Calculated properties

Compound & Space group & System & Theory & Remark & ⁷³Ge Fermi contact hyperfine interaction [MHz] & ⁷³Ge axial hyperfine parameter b (defined by A∥ = a + 2b) [MHz] \\
\hline
diamond-cubic Ge & Fd-3m & W on Ge's site, at the measured lattice, charge -1, spin 1/2, about D2d symmetry, nucleus: Ge with 4 Ge at 2.44 to 2.46 Å, 4.01 Å from the atom with the most spin, mean of 8 alike & PBEsol on HSE06 geometries & the isotropic part lacks core polarization & -2.59 & -0.23 \\